{"formula": "Ti₄CrC₅", "sg": "R-3m", "case": "under biaxial strain of -1.5% in the (0001) plane", "xc": "PBE", "remark": "doubtful", "electronic density of states near the Fermi level (within about 0.2 eV) [states/eV per atom]": 0.256, "DOS spin polarization near E_F [%]": 4.28, "maximum local spin moment [μ_B]": 0.275}
{"formula": "Ba₂ZrTiO₆", "sg": "P4mm", "case": "under biaxial strain of -3% in the (110) plane", "xc": "PET-OMAD-S (machine-learned potential)", "energy difference ΔE with respect to the unstrained lattice [meV per atom]": 23.77, "half-trace of the in-plane stress tensor (compression negative) [GPa]": -9.947}
{"formula": "Cs₂Pb₂ClBr₅", "sg": "Fmm2", "xc": "SevenNet-l3i5 (machine-learned potential)", "frequency of the lowest Γ-point optical mode (negative values denote imaginary frequencies) [cm⁻¹]": 15.90}
{"formula": "NiAg", "sg": "P-6m2", "xc": "EAM (force field)", "remark": "without LO-TO splitting", "highest phonon wavenumber at q = 0 (without LO–TO splitting) [cm⁻¹]": 226}
{"formula": "TaReTe₄", "sg": "P-6m2", "xc": "rev-vdW-DF2", "E_form [eV atom⁻¹]": -0.1}
{"formula": "YSc₂In₂N₅", "sg": "R-3m", "xc": "MACE-MPA-0 (machine-learned potential)", "C44 [GPa]": 82.29}
{"formula": "tetragonal CaSi₂", "xc": "PBEsol", "calculated VBM–CBM gap [eV]": 0.0, "expt.": "band gap 0 eV (α-ThSi2 type, a metal, no gap)"}
{"formula": "GaAl₂Sb₃", "sg": "I-4m2", "xc": "PBE", "atomic volume [A^3/atom]": 30}
{"formula": "CuCl₂", "sg": "Pnnm", "case": "under biaxial strain of -2% in the (010) plane", "xc": "rev-vdW-DF2", "cell parameter a [angstrom]": 3.747, "lattice constant b [angstrom]": 11.01, "c-axis length [angstrom]": 3.217, "crystallographic density D_x [g cm⁻³]": 3.363, "average nearest-neighbor distance ⟨d_NN⟩ [angstrom]": 2.257, "shortest Cu–X distance (X in the first shell) [angstrom]": 2.257, "expt.": "unstrained CuCl2 (C2/m): density 3.386 g/cm³ (anhydrous)"}
{"formula": "Li2TiF6", "sg": "P42/mnm", "case": "-4.5% biaxial strain in the (001) plane", "xc": "PBE", "remark": "without LO-TO splitting", "highest phonon wavenumber at q = 0 (without LO–TO splitting) [cm⁻¹]": 700}
{"formula": "Zr₂PtNi", "sg": "Amm2", "case": "under biaxial strain of -0.75% in the (001) plane", "xc": "PBEsol", "electronic density of states near the Fermi level (within about 0.2 eV) [states/eV per atom]": 0.593, "Fermi-surface average of v_F [10⁵ m/s]": 3.493, "energy difference ΔE with respect to the unstrained lattice [meV per atom]": 1.656, "half-trace of the in-plane stress tensor (compression negative) [GPa]": -1.990}
{"formula": "Ba₃Al₂Si₂", "sg": "Immm", "case": "under biaxial strain of +3% in the (100) plane", "xc": "WC", "electronic density of states near the Fermi level (within about 0.2 eV) [states/eV per atom]": 0.500}